Calculated properties

Compound; Space group; Case; Theory; Remark; Result
MoW2N3 (molybdenum tungsten nitride); R32; C_N defect, 1 in 12; DFT-PBE; -; electronic DOS in a window of about ±0.4 eV centered on the Fermi energy 0.526 states/eV per atom
TaWN2 (tantalum tungsten nitride); Pmm2; -; AM05; -; electronic DOS in a window of about ±0.4 eV centered on the Fermi energy 0.383 states/eV per atom
SrPd3O4; Pm-3n; -; DFT-r2SCAN; -; electronic DOS in a window of about ±0.4 eV centered on the Fermi energy 0.188 states/eV per atom
Ti2CN; P4/mmm; Va_Ti^{0} defect (next to 4 C and 2 N), 32-atom cell; PW91; -; electronic DOS in a window of about ±0.4 eV centered on the Fermi energy 0.282 states/eV per atom
TaW2MoSe8 (tantalum tungsten molybdenum selenide); P3m1; Bi_W defect (site 2 of 2), 25% Bi; r2SCAN+rVV10; -; electronic DOS in a window of about ±0.4 eV centered on the Fermi energy 0.268 states/eV per atom
Si7C; P-43m; -; optB88-vdW; -; "electronic DOS in a window of about ±0.4 eV centered on the Fermi energy 0.068 states/eV per atom; enthalpy of mixing ΔH_mix with respect to pure Fd-3m carbon and Fd-3m silicon 168.1 meV/atom"
CuBiOTe; P4/nmm; Ni substituting for Cu, 1 in 8; DFT-r2SCAN; -; electronic DOS in a window of about ±0.4 eV centered on the Fermi energy 0.202 states/eV per atom
La2NbCrGe6 (lanthanum niobium chromium germanide); P-3m1; -; DFT-PBEsol; -; "electronic DOS in a window of about ±0.4 eV centered on the Fermi energy 0.451 states/eV per atom; LaCrGe3–LaNbGe3 mixing energy (P63/mmc endmembers as reference) 7.709 meV/atom; Voigt–Reuss–Hill shear modulus 68.09 GPa; Young's modulus (Voigt–Reuss–Hill average) 167.9 GPa; highest zone-center phonon frequency of the computed cell 275.5 cm-1; ν_VRH 0.233"
Hf2Zr2N3 (hafnium zirconium nitride); R3m; -; DFT-r2SCAN; doubtful; electronic DOS in a window of about ±0.4 eV centered on the Fermi energy 0.422 states/eV per atom
Si4Ge3C; P3m1; -; DFT-r2SCAN; -; "electronic DOS in a window of about ±0.4 eV centered on the Fermi energy 0.081 states/eV per atom; SiC–SiGe mixing energy (P63mc endmembers as reference) 351.8 meV/atom"
ordered Mo0.5W0.5N; P3m1; -; r2SCAN+D3(BJ)-ATM; -; electronic DOS in a window of about ±0.4 eV centered on the Fermi energy 0.349 states/eV per atom
WSiC2; R3m; neutral C-on-W antisite, 28-atom cell; DFT-PBEsol; -; electronic DOS in a window of about ±0.4 eV centered on the Fermi energy 0.381 states/eV per atom